- Ca1 Sn1 Sr1 (Pnma, no. 62): r2SCAN G-modulus 22 GPa, Young's modulus E 53 GPa
- O4 Pb1 Ti1 (Pca21, no. 29): r2SCAN+rVV10 calculated Eg^dir 1.64 eV